Calculated properties

Compound & Symmetry & Method & E_form [eV per atom] \\
\hline
Sc2Ge3 & Immm, orthorhombic & r²SCAN & -0.67 \\
GaSiTe & R-3m, rhombohedral & r²SCAN+D4 & -0.26 \\